formula  space group  method  remark  direct absorption onset at α = 1 μm⁻¹ [eV]  theoretical onset energy in excess of the band gap Eg [eV]  direct absorption onset at α = 10 μm⁻¹ [eV]  direct absorption coefficient at 589 nm [per μm]  limiting efficiency of a 0.5-micrometre-thick solar cell based on the direct absorption spectrum [%]
La(SeH)2Cl  P21/m  r2SCAN shifted to the HSE06 gap  -  3.46  0.41  3.99  0.00  1.3
orthorhombic In₂W₃O₁₂  -  r2SCAN shifted to the HSE06 gap  -  6.25  0.10  6.53  0.00  0.0
C₁₈H₁₃Br₂Cl  C2, monoclinic  r2SCAN+rVV10 shifted to the HSE06 gap  -  3.83  0.20  3.85  0.00  0.2
K3Mg(CO3)(PO4)  Pmmn  r2SCAN shifted to the HSE06 gap  -  7.75  1.17  8.38  0.00  0.0
RbCdAsO₄  P2₁/m, monoclinic  r2SCAN shifted to the HSE06 gap  -  4.75  0.42  5.46  0.00  0.0
AsOCl  C2, monoclinic  r2SCAN+rVV10 shifted to the HSE06 gap  -  4.42  0.01  4.91  0.00  0.0
RbMgMnCl5  C2/c  r2SCAN+U+rVV10 shifted to the HSE06 gap  -  5.91  0.19  6.55  0.00  0.0
Li₂HgZrF₈  I4̄, tetragonal  r2SCAN shifted to the HSE06 gap  -  6.43  0.30  7.02  0.00  0.0
LaGa(PO₄)₂  P3̄, trigonal  r2SCAN shifted to the HSE06 gap  -  7.46  0.19  7.59  0.00  0.0
Li₃Tb₂DyS₆  C2/m, monoclinic  r2SCAN shifted to the HSE06 gap  4f levels left out  3.81  1.00  3.88  0.00  0.2
Aurivillius Bi₂NbO₅F  Pca2₁, orthorhombic  r2SCAN shifted to the HSE06 gap  -  4.31  0.67  4.69  0.00  0.1
ordered Sr₀.₂₅Ca₀.₇₅Se  Cmmm, orthorhombic  r2SCAN+rVV10 shifted to the HSE06 gap  -  3.79  0.82  3.93  0.00  0.3
CuCdF₅  P1̄, triclinic  r2SCAN shifted to the HSE06 gap  -  3.12  0.07  3.88  0.00  3.2
RaFe₂(PO₄)₂  P1̄, triclinic  r2SCAN+U shifted to the HSE06 gap  -  3.38  0.04  6.00  0.00  1.4
RbAgTeCl₆  P312, trigonal  r2SCAN shifted to the HSE06 gap+SOC  -  3.39  0.06  3.88  0.00  1.7
KIn₂F₇  Immm, orthorhombic  r2SCAN shifted to the HSE06 gap  -  6.68  0.49  7.53  0.00  0.0
Li₂CaCeCl₈  P1̄, triclinic  r2SCAN+rVV10 shifted to the HSE06 gap  -  2.93  0.17  3.45  0.00  5.0
Mg3WO6  P21/c  r2SCAN shifted to the HSE06 gap  -  4.71  0.05  4.94  0.00  0.0
Ba₃Gd₄O₉  R32, rhombohedral  r2SCAN shifted to the HSE06 gap  -  4.75  0.15  4.94  0.00  0.0
SiH  P3̄m1, trigonal  r2SCAN+rVV10 shifted to the HSE06 gap  -  2.92  0.18  3.29  0.00  5.1
C₁₄H₁₂F₂N₄O₄  Cc, monoclinic  r2SCAN+rVV10 shifted to the HSE06 gap  -  4.47  0.00  4.65  0.00  0.0
CaMg₂Al₆O₁₂  P6̄, hexagonal  r2SCAN shifted to the HSE06 gap  -  5.62  0.49  8.21  0.00  0.0
TbErAc₂O₆  P2₁/c, monoclinic  r2SCAN shifted to the HSE06 gap  4f levels left out  5.96  0.19  6.55  0.00  0.0
NaBiCu₂F₈  I422, tetragonal  r2SCAN shifted to the HSE06 gap  -  5.06  0.19  5.15  0.00  0.0